Compound & Space group & Case & Theory & Bulk modulus B$_{0}$ [GPa] & lab value \\
\hline
cubic titania & Fm$\bar{3}$m, #225 & - & r2SCAN & 275 & TiO2 (tetragonal): bulk modulus = 206 GPa (polycrystal, 293 K) \\
As1 Ga1 Ni2 O6 & R3, #146 & - & PBEsol & 202 & - \\
Mo1 Pd8 V1 & P4/m, #83 & at the lattice parameters of VMoNi$_{8}$ & PBEsol & 733 & - \\
Ir1 Pd1 & I4$_{1}$/amd, #141 & at the lattice parameters of IrNi & HSE06 & 600 & - \\
Al1 Hg2 Li1 Se4 & I$\bar{4}$, #82 & - & PBEsol & 44 & - \\
Pb2Sn2MgTe5 & R3m & - & PET-OMat-S (machine-learned potential) & 39 & - \\
W5Mo7 & P2/m & - & EAM (force field) & 293 & - \\
La1 P1 Rh1 & P6$_{3}$/mmc, #194 & - & r2SCAN & 122 & - \\
Ir1 Sc3 Zn2 & I4/mmm, #139 & I4/mmm ordered phase, 67% dissimilar pairs & PET-OMat-S (machine-learned potential) & 96 & - \\
La4 Sb1 Sn1 Te2 & P2/m, #10 & at the lattice parameters of La$_{4}$SnAsTe$_{2}$ & HSE06 & 64 & - \\
CdHg4SeTe4 & Imm2 & - & PET-OMAD-S (machine-learned potential) & 42 & - \\
B4 Co2 Cr1 Mg1 & Pmmm, #47 & - & SevenNet-0 (machine-learned potential) & 240 & - \\
Cu2Pt & P-3m1 & - & LDA & 236 & - \\
C4 Hf3 Ta1 & Pm$\bar{3}$m, #221 & - & PBEsol & 277 & - \\
ScSnN2 & P4/mmm & - & PET-OMAD-S (machine-learned potential) & 168 & - \\
MgPtNiIn & F-43m & - & PBEsol & 144 & - \\
Al2 Cu1 Ni2 Pt1 & Amm2, #38 & - & HSE06 & 171 & - \\
Ba1 Cr2 O5 & Pmmn, #59 & - & r2SCAN & 74 & - \\
K1 S2 Y1 & R$\bar{3}$m, #166 & - & r2SCAN & 47 & - \\
Fe1 Ge2 Mn1 & P4/mmm, #123 & at the lattice parameters of MnFeSi$_{2}$ & r2SCAN & 336 & - \\
ScV2Ga4 & I4/mmm & - & MACE-MPA-0 (machine-learned potential) & 120 & - \\
InGaAlP3 & P3m1 & - & PBEsol & 78 & - \\
Bi1 Cu3 & Pmmn, #59 & - & PET-OMat-S (machine-learned potential) & 87 & - \\
Cd2 Ru1 Zn4 & I4/mmm, #139 & - & PBEsol & 108 & - \\
Al1 B2 O6 Y1 & R$\bar{3}$, #148 & - & MACE-MPA-0+D3(BJ) (machine-learned potential) & 174 & - \\
Cs1 Na1 Pd1 Si2 & P$\bar{6}$m2, #187 & - & r2SCAN & 22 & - \\
Ca2BO3F & R-3c & - & B3LYP & 54 & - \\
CSe2 & C2/c & - & HSE06+D3(BJ) & 7 & - \\
HgIn2O4 & Fd-3m & - & PBEsol & 137 & - \\
Mg3 S1 Te3 Zn1 & R3m, #160 & - & PET-OMat-S (machine-learned potential) & 40 & - \\
C$_{8}$H$_{12}$S$_{4}$ & P$\bar{1}$, #2 & - & rVV10 & 12 & - \\
MnRu5Ga4 & P4/mmm & - & PBEsol & 234 & - \\